DFT results

CoPt, (11-20) film, about 8 Å thick ({110} on the underlying cubic axes)
functional: optB88-vdW
magnetic moment: 1.1 μB/atom

α-CuInSe₂(110), film 4.1 angstroms in thickness
functional: HSE06
CBM depth below vacuum: 3.7 eV
measured: CuInSe2 (chalcopyrite, I-42d): electron affinity = 4.58 eV (300 K)

FeSi-type CrSi
functional: LDA
remark: doubtful: it includes the strain energy of another functional's geometry
formation enthalpy: -0.3 eV atom⁻¹
measured: formation enthalpy = -15 kcal/mol, or -0.325 eV/atom (298 K)

rhombohedral ordered Mg₀.₅Hg₀.₅S (R3m)
functional: r2SCAN
a-axis length: 4.108 Å
c: 19.95 Å
density: 4.939 g/cm^3
mean nearest-neighbour distance: 2.481 Å
average distance from Mg to its 4 nearest neighbors: 2.467 Å

MoN (P63/mmc), (11-20) surface, 4.3 Å film
functional: PBEsol
remark: doubtful: it includes the strain energy of another functional's geometry
E_surf: 2.8 J/m^2

GeSiO4 (C2221), Bi substituting for Ge, 1 in 4
functional: PBEsol
M_tot per cell: 1 Bohr magnetons
largest single-site spin moment (m_max): 0.234 Bohr magnetons

orthorhombic Ru₃IrO₈ (Pmmm), N_O (site 2 of 4), doped with 12.5% nitrogen
functional: LDA
electronic density of states near the Fermi level (within about 0.4 eV): 0.616 states/eV per atom

trigonal In₂CO(112̄0) (P3m1), film 7.4 angstroms in thickness
functional: PW91
CBM depth below vacuum: 4.9 eV